r2SCAN run on LaNiC2 (Cmcm) finished: magnetization M = 0.00 μ_B/atom
HSE06 run on CsPbSn (I4̄) finished: calculated min. direct gap = 0.87 eV
r2SCAN run on Na₈Fe₃S₈ (C2) finished: theoretical density = 2.49 g/cm3, cohesive energy Ec = 3.52 eV/atom
r2SCAN+rVV10 run on β-mercuric sulfide finished: theoretical density = 7.54 g/cm3, cohesive energy Ec = 2.11 eV/atom, DOS at EF = 0.004 per eV per atom [experiment: density 7.712 g/cm³ (metacinnabar, X-ray), cohesive energy 95 kcal/mol (four-coordinate structure)]